DFT results

| compound | case | functional | remark | result |
|---|---|---|---|---|
| O vacancy near the amorphous SiO2/β-Ga2O3(-201) interface | β-Ga2O3 side of interface 2, 3.0 Å deep, site bound to 4 Ga atoms | hybrid DFT (HSE06) | one site in one model; includes a wider rearrangement of the stack; not converged with the cell's size; this method missed its lab check | transition level above valence band of β-Ga2O3 (+2/0) 3.36 eV; transition level below conduction band of β-Ga2O3 (+2/0) 0.84 eV; transition level above valence band of amorphous SiO2 (+2/0) 3.74 eV; transition level below conduction band of amorphous SiO2 (+2/0) 3.73 eV |
| interstitial H near the amorphous Al2O3/β-Ga2O3(-201) interface | 4.3 Å into the β-Ga2O3 from interface 1, bonded to 1 O at charge +1, bonded to 2 Ga at charge -1 | HISS | one site in one model; the same calculation in HSE06 missed its lab check | transition level above valence band of β-Ga2O3 (+1/-1) 5.10 eV |